{"formula": "WAs2", "sg": "C2/m", "case": "germanium substituting for arsenic (GeAs) (6-fold site), 1 in 24", "xc": "LAK", "remark": "doubtful: it includes the strain energy of another functional's geometry", "substitution energy [eV]": -0.10}
{"formula": "TaHfGe", "sg": "I4/mmm", "case": "lead substituting for germanium (PbGe), 1 in 10", "xc": "MACE-MPA-0 (machine-learned potential)", "substitution energy [eV]": 2.23}
{"formula": "Hg2Cd2SSe3", "sg": "Pm", "case": "chlorine substituting for selenium (ClSe) (site 1 of 3), 1 in 12", "xc": "DFT-r2SCAN", "substitution energy [eV]": -0.11}
{"formula": "Cd7Se5Te2", "sg": "R3m", "case": "lithium substituting for cadmium (LiCd) (site 7 of 7), 1 in 21", "xc": "DFT-PBEsol", "substitution energy [eV]": -0.26}
{"formula": "Ni7GaAs2", "sg": "I4/mmm", "case": "Al substituting for As, 1 in 10", "xc": "SG4", "remark": "doubtful: it includes the strain energy of another functional's geometry", "substitution energy [eV]": 0.55}
{"formula": "Hg5SeTe4", "sg": "I-4", "case": "gallium substituting for mercury (GaHg) (next to 4 Te), 1 in 15", "xc": "DFT-PBEsol", "substitution energy [eV]": 0.10}
{"formula": "Ag2HgSiS4", "sg": "Pmn21", "case": "Au substituting for Hg, 1 in 4", "xc": "DFT-PBEsol", "substitution energy [eV]": 1.05}
{"formula": "Al2Ti", "sg": "I41/amd", "case": "bismuth substituting for titanium (BiTi), 1 in 8", "xc": "DFT-HSE06", "substitution energy [eV]": 3.70}
{"formula": "Pt3TaSe8", "sg": "P-3m1", "case": "sulfur substituting for selenium (SSe) (site 2 of 4), 1 in 24", "xc": "optB88-vdW", "remark": "doubtful: it includes the strain energy of another functional's geometry", "substitution energy [eV]": -0.33}
{"formula": "orthorhombic CuSe", "case": "iodine substituting for selenium (ISe) (4-fold site), 1 in 18", "xc": "DFT-r2SCAN", "substitution energy [eV]": 0.48}
{"formula": "α-Nb2C", "sg": "Pnma", "case": "tantalum substituting for niobium (TaNb) (site 2 of 2), 1 in 16", "xc": "MACE-MPA-0 (machine-learned potential)", "substitution energy [eV]": -0.08}
{"formula": "delta-Cr", "case": "substitutional zirconium atom (ZrCr) (12-fold site), 1 in 32", "xc": "PET-MAD-S 1.6 (machine-learned potential)", "substitution energy [eV]": 1.77}
{"formula": "MgCd2Zn2O5", "sg": "I-4m2", "case": "Hg substituting for Zn, 1 in 10", "xc": "vdW-DF3-opt2", "remark": "doubtful: it includes the strain energy of another functional's geometry", "substitution energy [eV]": 2.59}
{"formula": "Al2Cs2As2O9", "sg": "P-1", "case": "tin substituting for arsenic (SnAs), 1 in 8", "xc": "DFT-PBEsol", "remark": "doubtful: two programs disagree under PBEsol", "substitution energy [eV]": 2.70}
{"formula": "AuPtScMg", "sg": "F-43m", "case": "silver substituting for gold (AgAu), 1 in 16", "xc": "PET-OMat-S (machine-learned potential)", "substitution energy [eV]": 0.76}
{"formula": "Ag2Cs3Cl3Br2", "sg": "Fmmm", "case": "tellurium substituting for chlorine (TeCl) (next to 6 Cs), 1 in 9", "xc": "DFT-HSE06", "substitution energy [eV]": 3.23}
{"formula": "Y3C", "sg": "Immm", "case": "zirconium substituting for yttrium (ZrY) (site 1 of 2), 1 in 27", "xc": "DFT-PBEsol", "substitution energy [eV]": -0.15}
{"formula": "LN-type SnZnO3", "case": "palladium substituting for tin (PdSn), 1 in 8", "xc": "DFT-PBEsol", "substitution energy [eV]": 4.22}
{"formula": "rhombohedral GeTe", "case": "tin substituting for germanium (SnGe), 1 in 27", "xc": "DFT-r2SCAN", "substitution energy [eV]": -0.35}
{"formula": "MgC2", "sg": "P42/mnm", "case": "silver substituting for magnesium (AgMg), 1 in 16", "xc": "MACE-MPA-0 (machine-learned potential)", "substitution energy [eV]": 2.96}
{"formula": "Pd6BBi2", "sg": "Fm-3m", "case": "tin substituting for bismuth (SnBi), 1 in 8", "xc": "DFT-r2SCAN", "remark": "doubtful", "substitution energy [eV]": -0.86}
{"formula": "Cu2Sb-type AlMnGe", "case": "gold substituting for germanium (AuGe), 1 in 8", "xc": "PET-OMat-S (machine-learned potential)", "substitution energy [eV]": 0.11}
{"formula": "CaRu4Sn6", "sg": "I-42m", "case": "Bi substituting for Sn (site 1 of 2), 1 in 18", "xc": "r2SCAN+SOC", "remark": "doubtful: it includes the strain energy of another functional's geometry", "substitution energy [eV]": 0.37}
{"formula": "Sn2Eu2O7", "sg": "Fd-3m", "case": "sulfur substituting for oxygen (SO) (next to 4 Eu), 1 in 28", "xc": "MS0", "remark": "doubtful: it includes the strain energy of another functional's geometry", "substitution energy [eV]": 5.21}